compound, space group, system, theory, remark, result
wurtzite GaN, P63mc, "vacancy of Ga next to a vacancy of N, charge 0", r2SCAN meta-GGA, "such values missed their lab check, which had only other elements", "initial-state Ga 2p binding-energy shift from the perfect crystal (one atom 2.8 Å from the defect's centre, the lower in value of 2 sorts there) 1.09 eV; initial-state Ga 2p binding-energy shift from the perfect crystal (mean over 2 atoms 2.8 Å from the defect's centre, the higher in value of 2 sorts there) 1.17 eV; initial-state Ga 2p binding-energy shift from the perfect crystal (one atom 3.0 Å from the defect's centre) -0.30 eV; initial-state Ga 2p binding-energy shift from the perfect crystal (mean over 4 atoms 3.3 Å from the defect's centre) -0.49 eV; initial-state Ga 2p binding-energy shift from the perfect crystal (mean over 2 atoms 3.7 Å from the defect's centre) -0.59 eV; initial-state Ga 2p binding-energy shift from the perfect crystal (one atom 3.9 Å from the defect's centre) -0.62 eV"
a-Si3N4 with an areal density of 4.3 per nm² for NH2 and 4.3 per nm² for NH, -, "reaction RuCpEt(CO)2 → RuC9H10O2* (in which the surface's Si-N bond parts; RuCpEt(CO)2 = dicarbonyl(cyclopentadienyl)(ethyl)ruthenium) at a full inhibitor layer of acetic acid (bound by AcOH + NH2* → C2H3O2* + NH3; 4.3 per nm²), less one molecule per cell,, 1.16 nm² cell", r²SCAN+rVV10, not checked against measurements; its edge-sharing tetrahedra may be unusually reactive; one patch of a glass that a learned potential made; the slab has a lower form, "transition-state energy (relative to the separated reactants) 0.60 eV; activation barrier (from the adsorbed state) 1.46 eV; shift of the transition-state energy by the inhibitor (inhibited less uninhibited surface, each at its best site) 0.24 eV; reaction energy (from the separated reactants to the adsorbed products) -0.85 eV"
polar orthorhombic (Pca21) ZrO2 with Sc on 9.38% of the cation sites and V on 9.38% of the cation sites, -, "stress-free, one quasi-random Zr26Sc3V3O64 cell, single domain, axis 1 the long one and 3 along the polarization as counted from fluorite", HSE06 hybrid DFT, not checked against measurements, elastic constant C11 271 GPa; elastic constant C22 347 GPa; elastic constant C33 363 GPa; elastic constant C23 122 GPa; elastic constant C13 74 GPa; elastic constant C12 98 GPa
amorphous InGaZnO4 of low density (5.53 g/cm³), -, "O atom (bonded to 1 In and 2 Ga; 2.75 Å from the defect) at an O vacancy holding one H (charge -1; as H on metal; the missing O was bonded to 2 In and 1 Ga; nearest metals In at 1.9 Å, Ga at 1.9 Å, In at 2.1 Å, Zn at 3.9 Å and Zn at 3.9 Å)", LAK on r²SCAN geometries, "such values missed their lab check; a learned potential made the glass; metals trap two of the electrons, and in HSE06 such forms are almost never as stable as charge +1", quadrupole coupling C_Q of ¹⁷O 3.95 MHz
rutile SnO2, P42/mnm, interstitial C, r2SCAN meta-GGA, -, "distance from the C atom to its nearest neighbour, O (charge +4) 1.30 Å; distance from the C atom to its nearest neighbour, O (charge +2) 1.41 Å"
a free-standing (101) film of 8 cation layers cut from polar orthorhombic (Pca21) HfO2, -, "polar axis c, with 3 HCl taken up on each face per 36 Å² cell, faces named by its polarization as cut", r²SCAN+rVV10, "not checked against measurements; the film left that phase as it relaxed, and what it became depends on the search", spacing between cation layers 7 and 8 (counted from the polarization's positive face) 1.934 Å
isolated neutral B–B diatomic system, -, "lowest electronic state found, relative to the separate atoms", scalar-relativistic LDA, not checked against measurements, interaction energy (0.05 Å apart) 5357.9 eV; interaction energy (0.07 Å apart) 3453.8 eV; interaction energy (0.1 Å apart) 2104.5 eV; interaction energy (0.125 Å apart) 1512.2 eV; interaction energy (0.15 Å apart) 1134.6 eV; interaction energy (0.2 Å apart) 687.1 eV
aqueous cleavage of the Si-O bond of Si(OH)3-OAs(OH)2 (a cluster model of arsenic-doped oxide) by water, -, "3 further explicit waters, in pure water, associative path", PBE0-D3(BJ)/SMD//B3LYP-D4, this method missed its lab check; the change with temperature is unreliable, "log10 of the Eyring rate per bond in s⁻¹ (80 °C, in pure water) 0.6; log10 of the Eyring rate per bond in s⁻¹ (160 °C, in pure water) 1.1"
CH2NC* → CHNC* + H* step on the Si-terminated IrSi(011) slab (axes b < a < c), -, -, harmonic transition-state theory on r²SCAN+rVV10//rev-vdW-DF2, the same calculation in rev-vdW-DF2 missed its lab check on barriers, "log10 of the forward rate constant in s⁻¹ (200 °C) 3.9; log10 of the forward rate constant in s⁻¹ (300 °C) 5.5; log10 of the forward rate constant in s⁻¹ (400 °C) 6.6; log10 of the backward rate constant in s⁻¹ (300 °C, per site at unit coverages) 8.6"
"HCl adsorbed on Ir(111), with a quarter layer of O in fcc hollows (2×2)", -, "coverage 0.98 per nm², reacted: split into Cl (on Ir) and H (on Ir), 1 Cl-H bond opened", vdW-DF2, not checked against measurements; other products may be lower, reactive adsorption energy from the gas (negative if exothermic) -0.89 eV
one N atom replacing one O atom in amorphous In-Ga-Zn oxide (In:Ga:Zn atomic ratio 2:1:1), -, "charge +1, as N bonded to an O, with O bonded to In at 2.02 Å, Zn at 2.15 Å, and N bonded to Zn at 1.94 Å, Zn at 1.98 Å, In at 2.18 Å", r2SCAN meta-GGA, a learned potential made the glass; the holes would rather be in the valence band, "O-N bond length 1.519 Å; highest harmonic wavenumber of the defect's atoms, with the host held 790 cm-1; Bader charge of that O -0.85 e; Bader charge of that N -0.89 e"
gas-phase reaction e + NbOF2 → NbF2 + O⁺ + 2e, -, -, PBE0-D3(BJ)//ωB97X-D3(BJ), not checked against measurements, thermochemical threshold energy at 0 K 20.86 eV
"(001)-(2×1) surface of Si, clean away from the reaction site", -, "reaction Cl* + H* → HCl(g) (recombinative desorption) at the two atoms of one dimer (Si-Cl and Sn-H), 2.36 nm² cell", transition-state theory on r²SCAN+rVV10, this method missed its lab check on barriers; the products lie above the transition state, log10 of the rate constant of crossing the barrier in s⁻¹ (400 °C) -0.2; log10 of the rate constant of crossing the barrier in s⁻¹ (600 °C) 2.9; log10 of the rate constant of crossing the barrier in s⁻¹ (800 °C) 4.8; log10 of the rate constant of crossing the barrier in s⁻¹ (1000 °C) 6.2
zinc-blende InP, F-43m, "C on In's site, with the pure elements as reservoirs", rev-vdW-DF2 with HSE06 band edges, not checked against measurements, formation energy with Fermi level in mid gap 3.95 eV; most stable charge with Fermi level in mid gap 1 e
4H-SiC, P63mc, "O migration by the vacancy mechanism, path: the lowest for long-range travel within one plane, on C's site, paired with a vacancy of C, charge 0", r2SCAN meta-GGA, not checked against measurements, migration barrier 3.25 eV
single Mo atom adsorbed on a pseudomorphic Rh bilayer on Ru(0001), -, -, DFT (PBEsol), the added element's arrangement is assumed, distance to the nearest Rh atom (at its lowest site) 2.28 Å; height above the clean surface's outermost atom (at its lowest site) 1.58 Å; Bader charge (at its lowest site) 0.73 e; magnitude of its Hirshfeld spin moment (at its lowest site) 0.00 μB; energy in the hcp hollow less that in the fcc hollow -0.264 eV
pseudomorphic Ru on Hf(0001), -, -, rev-vdW-DF2, the same calculation in r2SCAN+rVV10 missed its lab check on wetting, "energy per atom to add monolayer 1 from the unstrained bulk metal (negative if it wets) 0.07 eV; energy per atom to add monolayer 2 from the unstrained bulk metal 1.61 eV; energy per atom to add monolayer 3 from the unstrained bulk metal 0.66 eV; change in surface energy from the first monolayer, against the bulk metal 0.13 J/m²; binding energy per atom of the first monolayer against free atoms (positive if bound) 7.09 eV; energy per atom to bury the first monolayer under the substrate's top layer -0.42 eV"
octafluorocyclobutane adsorbed on α-quartz SiO2(0001) with 9.7 geminal silanols per nm², -, "coverage 0.70 per nm², intact", r²SCAN+rVV10, -, shortest nonbonded distance from adsorbate F to surface Si 3.23 Å
gaseous ZnHPh, -, name: hydrido(phenyl)zinc, B2GP-PLYP-D3(BJ)//ωB97X-D3(BJ), not checked against measurements; the ion is at best metastable, adiabatic electron affinity -0.25 eV; anion vertical detachment energy 0.55 eV
zinc-blende gallium monophosphide, -, "O–Si defect pair (O_P–Si_Ga), in its lowest form at each charge", DD-r²SCAN, not checked against measurements, "relaxation volume (charge 0) -16.9 Å³; slope of the formation energy with tensile biaxial strain in the (001) plane (charge 0, minimum over orientations) 17 meV/%; slope of the formation energy with tensile biaxial strain in the (001) plane (charge 0, maximum over orientations) 296 meV/%; slope of the formation energy with tensile strain under uniaxial stress along [110] (charge 0, minimum over orientations) -13 meV/%; slope of the formation energy with tensile strain under uniaxial stress along [110] (charge 0, maximum over orientations) 167 meV/%"
"amorphous multicomponent oxide with In, Ga and Zn cations in a mole ratio of 5:1:3", -, "Zn atom (bonded to 4 O; 2.78 Å from the defect) at an O vacancy holding one H (charge -1; as H on metal; the missing O was bonded to 1 Ga and 2 Zn; nearest metals In at 1.6 Å, In at 1.8 Å, Zn at 1.9 Å, Zn at 3.5 Å and In at 3.6 Å)", r2SCAN meta-GGA, "not checked against measurements; a learned potential made the glass; it may ionize in a larger cell; metals trap two of the electrons, and in HSE06 such forms are almost never as stable as charge +1; without the cell's charged background, about 0.2 eV higher per unit of positive charge; with the core hole its sign may differ", initial-state Zn 1s binding-energy shift (relative to its element's mean in the defect-free film) 0.42 eV; initial-state Zn 1s binding-energy shift (relative to the same atom without the defect) 0.02 eV
CoSi2, Fm-3m, "free-standing 0.61 nm thick (111) film, 6 atomic layers, both faces Si-terminated and cut 0.77 Å above the next Co layer, with 8.2 O atoms/nm² adsorbed in an ordered layer on the top face, 300 K, current along [1-21]", r2SCAN meta-GGA, not checked against measurements, ballistic conductance per width 6.95 G₀/nm; ballistic conductance per cross-sectional area 0.878 ×10¹⁵ S/m²; ratio to the bulk's ballistic conductance per area 1.08; ratio to the bulk's conductivity (at the same constant relaxation time) 0.692; ratio to the clean film's ballistic conductance (along the same crystal direction) 0.847
elementary step SiH2I* → SiH2* + I* on Si-terminated MoSi2(10-11) (hexagonal phase), -, -, rev-vdW-DF2, this method missed its lab check; the surface itself rearranges, activation barrier from the adsorbed reactant 0.08 eV
"Ge(100)-(2×1), with one H on each dimer atom", -, "SiH2Cl2 adsorbed, 1.28 nm² cell", ωB97M-V//r²SCAN+rVV10, not checked against measurements, molecular adsorption energy (negative if bound) -0.41 eV
clean (110) surface of molybdenum, -, "MoO2Cl2 adsorbed on a full inhibitor layer of C6H6 (bound by C6H6 → C6H5* + ½ H2; 2.6 per nm²), less one molecule per cell,, 1.54 nm² cell, gas at 10 Pa", transition-state theory on rev-vdW-DF2//r²SCAN+rVV10, not checked against measurements; with estimated vibrations, "log10 of the equilibrium fractional coverage by the intact molecule, ignoring reactions (400 °C) 0.0"
clean (-111) face of ZrO2 in the monoclinic phase, -, "surface Zr atom (bonded to 6 O, and to O of the adsorbate; 1.3 Å below the adsorbate-free surface's top heavy atom; one of 2 alike) beside reacted acetylacetone (enol) (split into C5H7O2 (on Zr) and H (on O)), coverage 0.75 per nm²", HSE06 ΔSCF on r²SCAN+rVV10 geometries, "its lab check passed, but had no case like this; other products may be lower; less sure for a transition metal in a compound", core-level Zr 3d5/2 binding-energy shift (relative to the substrate's own line) 0.11 eV
the reaction AlHI2* → AlI2* + H* on Al/Ir-terminated IrAl(110), -, -, r²SCAN+rVV10//rev-vdW-DF2, the same calculation in rev-vdW-DF2 missed its lab check, energy of the transition state relative to the gas-phase reactant -3.49 eV
"bare TiN(100) vs. a-SiO2, σ(OH) = 4.1 nm⁻²", -, "initial uptake of MoCl5 after the inhibitor acetylacetone (enol) (100 Pa; a full layer wherever it stays), precursor at 10 Pa", transition-state theory on optB88-vdW//r²SCAN+rVV10 (no better than guessing on published processes), "r2SCAN+rVV10 missed its lab check on sticking probabilities; first steps on ideal surfaces, not a film's selectivity; one patch of a glass that a learned potential made; the slab has a lower form; this approach missed its lab check on selectivity; uptake on SiO2 may be too low; uptake on TiN(100) may be too high", log10 of the uptake rate on TiN(100) over that on SiO2 (250 °C) 0.0
"aqueous Ge(OH)F2-OGe(OH)3 + HF reaction (Ge–O cleavage, GeO2 cluster model)", -, "3 further explicit waters, etchant at 1 mol/L, an alternative to the lowest path found, associative path", ωB97M-V/C-PCM//B3LYP-D4, this method missed its lab check, Gibbs energy barrier at 25 °C (largest rise from the reactants or any minimum reached first) 55.4 kJ/mol
dissociation of ZrOBr2 into ZrOBr and Br in the gas phase, -, -, r²SCAN-D4//ωB97X-D3(BJ), not checked against measurements, bond dissociation energy at 0 K 4.40 eV
elementary step Ni(CO)* + * → Ni* + CO* on NiSi(111) (Ni/Si termination), -, -, harmonic transition-state theory on RPBE//rev-vdW-DF2, -, "log10 of the forward rate constant in s⁻¹ (200 °C) -2.1; log10 of the forward rate constant in s⁻¹ (300 °C) 0.5; log10 of the forward rate constant in s⁻¹ (400 °C) 2.3; log10 of the backward rate constant in s⁻¹ (300 °C, per site at unit coverages) 8.2"
silicon (100)-(2×1) surface in which every dimer carries one NH2 group and one hydrogen atom (NH2 always on the same side of the row), -, "butanethiol adsorbed, 1.18 nm² cell", r²SCAN+rVV10, -, shortest distance from the molecule's S to the surface's H 2.74 Å